Computed values

NH<sub>3</sub>(ads) → NH<sub>2</sub>(ads) + H(ads) on Mo(110) at a (CH<sub>3</sub>)<sub>3</sub>CN precoverage of 1.7 nm⁻², 1.75 nm² surface supercell by harmonic transition-state theory on rev-vdW-DF2 (remark: this method missed its lab check on clean surfaces' barriers; any barrier to entering the layer is left out) => common logarithm of the reaction probability per surface collision from the gas phase at 300 °C, layer blocking not included -0.1
reaction Ru(cymene)(chd)* → Ru(cyclo[C(C(CH3)2)CHCHC(CH3)CHCH])(chd)* + H* on Ru(0001) precovered with 5.7 NH per nm², 1.59 nm² cell, chd: 1,3-cyclohexadiene, cymene: p-cymene by harmonic transition-state theory on optB88-vdW//rev-vdW-DF2 (remark: the same calculation in rev-vdW-DF2 missed its lab check on clean surfaces' barriers; the barrier may be too high, as the path starts above the reactants' lowest state; any barrier to entering the layer is left out; may be too fast, as any rise to the separated fragments isn't counted) => common logarithm of the reaction probability per surface collision from the gas phase at 300 °C, layer blocking not included -2.0
the reaction Rh(cod)(Cp)* → Rh(cyclo[CCHCHCHCH])(cod)* + H* on Rh(111) precovered with 10.2 H per nm², 1.57 nm² cell, cod: 1,5-cyclooctadiene by harmonic transition-state theory on RPBE//rev-vdW-DF2 (remark: the barrier may be too high, as the path starts above the reactants' lowest state; any barrier to entering the layer is left out; may be too fast, as any rise to the separated fragments isn't counted) => common logarithm of the reaction probability per surface collision from the gas phase at 300 °C, layer blocking not included -12.2
reaction Ir(EtCp)(chd)* → Ir(cyclo[CH2CHCHCHCHCH])(EtCp)* + H* on Ir(111) precovered with 7.4 O per nm², 1.61 nm² cell, chd: 1,3-cyclohexadiene by harmonic transition-state theory on r²SCAN+rVV10//rev-vdW-DF2 (remark: the same calculation in rev-vdW-DF2 missed its lab check on clean surfaces' barriers; any barrier to entering the layer is left out; may be too fast, as any rise to the separated fragments isn't counted) => common logarithm of the reaction probability per surface collision from the gas phase at 300 °C, layer blocking not included 0.0
reaction H2* → 2 H* on Al-terminated θ-CuAl2(001) precovered with 9.6 Cl per nm², 1.46 nm² surface supercell by harmonic transition-state theory on RPBE//rev-vdW-DF2 (remark: the layer has a lower arrangement that the search missed; the saddle has no imaginary mode on a rigid slab; the surface itself rearranges; may include a further rebuilding of the surface; DFT didn't follow the whole path) => common logarithm of the reaction probability per surface collision from the gas phase at 300 °C, layer blocking not included -11.8
the reaction SiH2Cl2* → SiH2Cl* + Cl* on Si-terminated C54-TiSi2(111) precovered with 8.8 Br per nm², 1.36 nm² cell by harmonic transition-state theory on rev-vdW-DF2 (remark: this method missed its lab check on clean surfaces' barriers; the layer has a lower arrangement that the search missed; the surface itself rearranges; counts from the reactant's rearranged layer; the top may be too high, as its layer is in a higher form than the reactant's; the search may have missed a lower arrangement of the layer; may include a further rebuilding of the surface; the layer is metastable; only an estimate, as no saddle converged) => common logarithm of the reaction probability per surface collision from the gas phase at 300 °C, layer blocking not included -26.7
reaction Mo(N(CH3)2)4* → Mo(N(CH3)2)3* + N(CH3)2* on Si-terminated tetragonal MoSi2(112) precovered with 15.7 Si per nm², 1.65 nm² surface supercell by harmonic transition-state theory on r²SCAN+rVV10//rev-vdW-DF2 (remark: the same calculation in rev-vdW-DF2 missed its lab check on clean surfaces' barriers; the barrier may be too high, as the path starts above the reactants' lowest state; the search may have missed a lower arrangement of the layer; the layer is metastable) => log10 of the reactive sticking coefficient at 300 °C 0.0